When a surface Si atom (bonded to Cl and 2 Si, and to C of the adsorbate; 2.0 Å below the adsorbate-free surface's top heavy atom) beside reacted C2H4 (inserted into a surface Ge-Si bond) on Si0.5Ge0.5(100)-(2×1) with the dangling bond of every dimer atom saturated by one Cl (coverage = 0.82/nm2) is calculated with r2SCAN on r2SCAN+rVV10 geometries (remark: one random arrangement of the alloy; other products may be lower), the Bader charge on Si in the ground state is 1.47 e and the Bader charge on Si in the core-hole state, including the charge of the hole is 0.16 e.
When the reaction SiH3CH3* → CH3* + SiH3* on Ni/Si-terminated NiSi(111) precovered with 0.6 iPr-dad per nm² (1.54 nm² cell, iPr-dad: 1,4-diisopropyl-1,4-diazabutadiene) is calculated with r2SCAN+rVV10//rev-vdW-DF2 (remark: not checked against measurements; an adsorbed state may be short-lived), the reaction energy relative to isolated adsorbed species, without coadsorbate interactions is -1.41 eV.